r2SCAN+rVV10 with independent particles and HSE06's gap, where absorption reaches 1 per μm predicts that enargite-type copper selenophosphate has an E(α = 1 μm⁻¹) of 1.17 eV. an independent-particle absorption spectrum (r2SCAN, shifted to HSE06's gap) gives Ba₂Br₆Hg in No. 225 an E(α = 1 μm⁻¹) of 3.74 eV, an electronic contribution to the relative permittivity at the independent-particle level of 3.98, a polarization anisotropy of the absorption onset of 0.00 eV and a calculated absorption onset relative to the band gap of 1.02 eV. r2SCAN+rVV10 with independent particles and G0W0's gap, where absorption reaches 1 per μm predicts that NaP₂Re in No. 194 (remark: by direct transitions alone, 0.05 eV above the indirect gap) has an E(α = 1 μm⁻¹) of 1.43 eV. an independent-particle absorption spectrum (r2SCAN, shifted to HSE06's gap) predicts that KICl₄ (potassium tetrachloroiodate(III)) in No. 140 has an E(α = 1 μm⁻¹) of 3.53 eV, an electronic contribution to the relative permittivity at the independent-particle level of 3.93, an Abbe no. of 11.4, a polarization anisotropy of the absorption onset of 0.20 eV and a calculated absorption onset relative to the band gap of 0.10 eV.